With optB88-vdW, we obtain for Hg2STe in R3m (+0.75% uniaxial strain along [11-20]) a mean atomic volume of 32.3 Å³ per atom. With GGA-PBE, we obtain for wurtzite GaN in P63mc an a of 3.219 angstrom, a cell length c of 5.244 angstrom, a volumetric mass density of 5.909 g/cm^3, a mean nearest-neighbour distance of 1.968 angstrom, a min. Ga–1NN distance of 1.968 angstrom and a largest Ga–ligand distance in the first coordination shell of 1.976 angstrom. In the lab, it shows a = 3.18, c = 5.166 Å (300 K) and a density of 6.1 g/cm³ (wurtzite, 300 K). With r2SCAN+rVV10, we obtain for rhombohedral PbCdI4 in R-3m an orientationally averaged effective hole mass (harmonic average) of 1.075 mₑ, a Voigt–Reuss–Hill shear modulus of 7.57 GPa, an aggregate Young's modulus Y (VRH) of 19.68 GPa, a C11 of 33.22 GPa and a C12 of 14.77 GPa. Calculations on hexagonal HgS (mercuric sulfide) in P63mc (initial space group P63mc, form 2) with r2SCAN meta-GGA yield a volumetric mass density of 7.377 g/cm^3, a mean nearest-neighbour distance of 2.570 angstrom, an a of 4.200 angstrom, a cell length c of 13.71 angstrom and a shortest interatomic distance involving Hg of 2.570 angstrom. As measured, HgS (alpha, P3121) has a density of 8.1 g/cm³ (298 K).